{"formula": "BaH2B2O5", "sg": "Cm", "xc": "DFT (PBE)", "magnetic moment per atom [μ_B/atom]": 0.00}
{"formula": "half-Heusler PdLuSb", "xc": "r2SCAN+rVV10", "magnetic moment per atom [μ_B/atom]": 0.00}
{"formula": "K3NCl6", "sg": "P3", "xc": "DFT (r2SCAN)", "magnetic moment per atom [μ_B/atom]": 0.00}
{"formula": "GdMg3Ag4", "sg": "Im-3m", "xc": "DFT (r2SCAN)", "magnetic moment per atom [μ_B/atom]": 1.01}